First-principles data

Crystal & Space group & Theory & Difference between the direct and fundamental band gaps (HSE06+SOC) [eV] & HSE06 energy gap without minus with spin-orbit interaction [eV] \\
\hline
Ca$_4$Sn$_3$Te$_7$ & I4/mmm & HSE06 with spin-orbit coupling & 0.00 & 0.16 \\
Na$_3$Bi(BO$_3$)$_2$ & P2$_1$/c & HSE06 with spin-orbit coupling & 0.00 & 0.72 \\
Ag$_2$CdGeTe$_4$ & I$\bar{4}$ & HSE06 with spin-orbit coupling & 0.00 & 0.25 \\
Pb$_2$O$_3$ & P2$_1$/c & HSE06 with spin-orbit coupling & 0.03 & 0.03 \\